At the HSE06 on r2SCAN geometries level, an In atom (bonded to 6 O at 2.05 to 2.42 Å) in amorphous mixed oxide of indium, gallium and zinc in the atomic proportions 2:1:2 (pristine structure from quench run 7) (remark: such values missed their lab check, which had only other elements; a learned potential made the glass) shows a C_Q(¹¹⁵In) of -170 MHz.
According to HSE06 on r2SCAN geometries, an In atom (bonded to 6 O at 2.09 to 2.25 Å) in amorphous In-Ga mixed oxide with a molar In-to-Ga ratio of 2:1 (pristine structure from quench run 6) (remark: such values missed their lab check, which had only other elements; a learned potential made the glass) has a C_Q(¹¹⁵In) of -218 MHz.
At the r2SCAN meta-GGA level, an In atom (with a share of the trapped electrons; neighbours O at 2.08, 2.18 and 2.24 Å; nearest metal In at 2.97 Å; 1.56 Å from the defect) at an O vacancy (charge 0; the missing O was bonded to 3 In; nearest metals In at 1.6 Å, In at 2.2 Å, In at 2.6 Å, In at 2.8 Å and Ga at 3.0 Å) in amorphous In-Ga mixed oxide with a molar In-to-Ga ratio of 3:1 (remark: such values missed their lab check, which had only other elements; a learned potential made the glass) shows a C_Q(¹¹⁵In) of -290 MHz and an asymmetry ηQ of the quadrupole coupling tensor of 0.45.
At the HSE06 on r2SCAN geometries level, an In atom (with a share of the trapped electrons; neighbours O at 2.09, 2.11 and 2.14 Å; nearest metal In at 2.76 Å; 1.99 Å from the defect) at an O vacancy with one H 3.4 Å away (charge -1; as H on metal; the missing O was bonded to 3 In and 1 Ga; the metals nearest to the vacant site are In at 1.5 Å, In at 2.0 Å, Ga at 2.2 Å, In at 3.3 Å and Ga at 3.6 Å) in amorphous In-Ga mixed oxide with a molar In-to-Ga ratio of 1:1 (remark: such values missed their lab check, which had only other elements; a learned potential made the glass; metals trap two of the electrons, and in HSE06 such forms are almost never as stable as charge +1; the sign means little, as η is near 1) shows a C_Q(¹¹⁵In) of 137 MHz and an asymmetry ηQ of the quadrupole coupling tensor of 0.99.
At the HSE06 on r2SCAN geometries level, an In atom (bonded to 5 O at 2.08 to 2.20 Å) in amorphous In-Ga-Zn oxide (In:Ga:Zn = 1:4:1) (defect-free, quenched sample 6) (remark: such values missed their lab check, which had only other elements; a learned potential made the glass; the sign means little, as η is near 1) shows a C_Q(¹¹⁵In) of -152 MHz.
According to r2SCAN meta-GGA, an In atom (bonded to 6 O at 2.17 to 2.33 Å) in amorphous In-Zn mixed oxide with a molar In-to-Zn ratio of 2:1 (pristine structure from quench run 4) (remark: such values missed their lab check, which had only other elements; a learned potential made the glass) has a C_Q(¹¹⁵In) of -150 MHz and an asymmetry ηQ of the quadrupole coupling tensor of 0.26.
According to HSE06 on r2SCAN geometries, an In atom (neighbours O at 2.00, 2.11, 2.13, 2.30 and 2.36 Å; nearest metal Ga at 3.03 Å; 2.39 Å from the defect) at an O vacancy (charge +2; the missing O was bonded to 2 In and 2 Ga; nearest metals Ga at 2.2 Å, In at 2.4 Å, In at 2.5 Å, Ga at 3.0 Å and Ga at 3.3 Å) in amorphous mixed oxide of indium, gallium and zinc in the atomic proportions 2:3:1 (remark: such values missed their lab check, which had only other elements; a learned potential made the glass) has a C_Q(¹¹⁵In) of 223 MHz and an asymmetry ηQ of the quadrupole coupling tensor of 0.55.
According to HSE06 on r2SCAN geometries, an In atom (bonded to 6 O at 2.14 to 2.27 Å) in amorphous mixed oxide of indium, gallium and zinc in the atomic proportions 2:1:3 (pristine structure from quench run 4) (remark: such values missed their lab check, which had only other elements; a learned potential made the glass) has a C_Q(¹¹⁵In) of -108 MHz.
According to LAK on r2SCAN geometries, an In atom (bonded to 6 O; 3.74 Å from the defect) at an O vacancy holding one H (charge -1; as H on metal; the missing O was bonded to 4 In; nearest metals In at 2.2 Å, In at 2.3 Å, In at 2.5 Å, In at 2.6 Å and Ga at 3.5 Å) in amorphous In-Ga-Zn oxide (In:Ga:Zn = 3:1:1) (remark: such values missed their lab check, which had only other elements; a learned potential made the glass; it may ionize in a larger cell; metals trap two of the electrons, and in HSE06 such forms are almost never as stable as charge +1) has a C_Q(¹¹⁵In) of 166 MHz.
According to LAK on r2SCAN geometries, an In atom (bonded to 6 O; 3.92 Å from the defect) at an O vacancy holding two H (charge 0; as two H on metals; the missing O was bonded to 2 Ga; nearest metals Ga at 1.7 Å, Ga at 1.9 Å, Ga at 2.6 Å, In at 3.4 Å and In at 3.5 Å) in amorphous In-Ga mixed oxide with a molar In-to-Ga ratio of 1:2 (remark: such values missed their lab check, which had only other elements; a learned potential made the glass; includes a lasting rearrangement of the glass) has a C_Q(¹¹⁵In) of -267 MHz.
At the LAK on r2SCAN geometries level, an In atom (with a share of the trapped electrons; neighbours O at 2.07, 2.22, 2.26 and 2.28 Å; nearest metal In at 2.83 Å; 1.9 Å from the defect) at an O vacancy holding one H (charge -1; as H on metal; the missing O was bonded to 3 In and 1 Zn; nearest metals In at 1.9 Å, Zn at 2.2 Å, In at 2.3 Å, In at 2.5 Å and Ga at 3.2 Å) in amorphous mixed oxide of indium, gallium and zinc in the atomic proportions 4:1:1 (remark: such values missed their lab check, which had only other elements; a learned potential made the glass; it may ionize in a larger cell; metals trap two of the electrons, and in HSE06 such forms are almost never as stable as charge +1) shows a C_Q(¹¹⁵In) of -360 MHz and an asymmetry ηQ of the quadrupole coupling tensor of 0.46.
According to LAK on r2SCAN geometries, an In atom (bonded to 5 O; 3.88 Å from the defect) at an O vacancy holding one H (charge -1; as H on metal; the missing O was bonded to 2 In and 2 Ga; nearest metals Ga at 1.6 Å, In at 2.1 Å, Ga at 2.2 Å, In at 2.8 Å and Zn at 3.4 Å) in amorphous In-Ga-Zn oxide (In:Ga:Zn = 3:2:1) (remark: such values missed their lab check, which had only other elements; a learned potential made the glass; it may ionize in a larger cell; metals trap two of the electrons, and in HSE06 such forms are almost never as stable as charge +1) has a C_Q(¹¹⁵In) of 157 MHz.